DFT results

TiAl (P4/mmm), L10 structure, in tension along [101], other stresses relaxed by DFT (r2SCAN) (remark: run without spin, though a magnetic state lies lower at the highest stress) => distance between the Ti-Al neighbours that the load stretches most (at 12.5% tensile strain) 3.197 Å, distance between the Ti-Al neighbours that the load stretches most (at 13.8% tensile strain) 3.233 Å, distance between the Ti-Al neighbours that the load stretches most (at 15% tensile strain) 3.268 Å, distance between the Ti-Al neighbours that the load stretches most (at 17.5% tensile strain) 3.339 Å